Within r2SCAN with semicore states, a Zn atom (bonded to 4 O at 1.91 to 2.16 Å) in amorphous gallium zinc oxide with an atomic Ga:Zn ratio of 1:2 (defect-free, quenched sample 4) (remark: such values missed their lab check; a learned potential made the glass) is found to have a ⁶⁷Zn C_Q of -25.7 MHz.

Within r2SCAN ΔSCF on r2SCAN+rVV10 geometries, an N atom (bonded to C and Ta; accepting an H bond from O) of intact adsorbed Ta(NtBu)(NEt2)3 on amorphous Al2O3 bearing 7.2 OH groups per square nanometer (coverage 0.45 per nm²) (remark: its lab check passed, but had no case like this; one small patch, and a learned potential made the glass; the surface is metastable, as it has a lower form; at best metastable, as a reacted form is lower) is found to have a binding energy E_b of the nitrogen 1s level with respect to the vacuum level of the surface without adsorbates (calibrated to one measured line) of 401.07 eV.

The recoil ejection of Si(NH2) from the surface of rearranged form of α-cristobalite SiO2(101) with NH2 (kick along the outward normal to the group Si(NH2) as a whole, which has 3 Si-O bonds to the surface and whose Si lies 2.35 Å below the highest atom, 1.63 nm² cell at 0 K, one trajectory after a recoil of 25.7 eV) was studied in r2SCAN molecular dynamics, where its Δz(Si(NH2), t = 54.18 fs) equals 3.52 Å and its Δz(Si(NH2), t = 66.18 fs) equals 4.02 Å.

Within HSE06, an O vacancy with added Cl near the interface of orthorhombic Hf0.5Zr0.5O2(100) on amorphous Al2O3 (0.0 Å into the amorphous Al2O3 from interface 1) (remark: one site in one model; this method missed its lab check) is found to have a 91Zr isotropic hyperfine interaction at the main spin-bearing atom, charge state -2 of 51.6 MHz.

Within G0W0@ωB97X-D3(BJ)//ωB97X-D3(BJ), gaseous InMe2(NiPr2) (name: (diisopropylamido)dimethylindium) (remark: not checked against measurements) is found to have an E_B of occupied level 8 (numbered from the HOMO, degenerate levels grouped) of 13.7 eV, an E_B of occupied level 9 (numbered from the HOMO, degenerate levels grouped) of 14.1 eV, an E_B of occupied level 10 (numbered from the HOMO, degenerate levels grouped) of 14.6 eV, an E_B of occupied level 11 (numbered from the HOMO, degenerate levels grouped) of 15.2 eV, an E_B of occupied level 12 (numbered from the HOMO, degenerate levels grouped) of 16.2 eV and an E_B of occupied level 13 (numbered from the HOMO, degenerate levels grouped) of 17.7 eV.

Within r2SCAN-D4/SMD//B3LYP-D4, the cleavage of the Si–O bond by aqueous HF2⁻ in the SiF3-OSiH3 cluster model of SiO2 (2 further explicit waters, etchant at 1 mol/L, associative path) (remark: this method missed its lab check) is found to have a ΔG(TS4) vs. separated reactants (Si–O cleavage, 25 °C) of -25.3 kJ mol⁻¹ and a Gibbs free energy of the product complex relative to the separated reactants at 25 °C of -46.5 kJ mol⁻¹.

Within r2SCAN + Landauer transport, Co-for-Sc substitution at the Σ3 (112)[1-10] STGB of L1₂-ordered Al3Sc (1.22 solute atoms per nm²) (remark: this method missed its lab check on pure metals' clean boundaries; what a magnetic solute adds depends strongly on the functional; the functionals differ on the solute's moment; may not be converged) is found to have a segregation-induced change in GB specific resistance of 0.2 fΩ m², a Sharvin-corrected specific resistance of 1.98 fΩ m², a mean electron reflectivity of 52.7 % and a ballistic Landauer conductance per unit area of 0.2659 ×10¹⁵ S/m².

A complex of Cl substituting for C and an interstitial H atom in 4H-SiC (on the hexagonal site of C, net spin 1 μB at charge +1 and 0 μB at charge 0, in a metastable form at charge +1) was studied in r²SCAN (remark: depends on the cell's size), where its offset ΔQ of the potential energy curve minima for charge states +1 and 0 equals 0.91 amu^½ Å and its max. atomic displacement, +1/0 equals 0.12 Å.